LiScU2O4Cl8 (No. 2)
functional: G₀W₀@r2SCAN
theoretical band gap by G0W0: 4.97 eV

K2Ba2ZrTiTa2O12 (No. 166)
functional: r2SCAN
net moment: 0.00 μB per atom

CuMg31Ti7NbN32 (No. 1)
functional: r2SCANh
theoretical band gap: 1.67 eV

HfZrCo2Si8Sb4 (No. 97)
functional: r2SCAN
density: 5.98 g/cm³
energy above competing phases: 525 meV/atom
cohesive energy: 4.17 eV/atom
states at Fermi level: 0.37 per eV per atom

Na5Nb8O16 (sodium niobium oxide) (No. 164)
functional: r2SCAN
energy of formation: -2.50 eV per atom

CrTe3 (chromium tritelluride) (No. 2)
functional: r2SCAN+D4
density: 6.22 g/cm³
energy above competing phases: 32 meV/atom
states at Fermi level: 0.14 per eV per atom

K8Hg3CdTe4 (potassium mercury cadmium telluride) (No. 221), (211) surface
functional: r2SCAN+rVV10
surface energy: 0.37 J/m²

Ba6Ga10Al2O23(O2) (No. 1)
functional: r2SCAN
net moment: 0.00 μB per atom

Ta4C5 (tantalum carbide) (No. 87)
functional: r2SCAN
volume: 12.0 Å³ per atom

MnIr2 intermetallic (No. 8)
functional: r2SCAN
shear modulus: 136 GPa
Young's modulus: 347 GPa

K2Ag(HF2)I2 (C2221)
functional: r2SCAN+rVV10
net moment: 0.00 μB per atom

Th2SiC (01-18) surface (No. 166)
functional: r2SCAN+rVV10
surface energy: 1.36 J/m²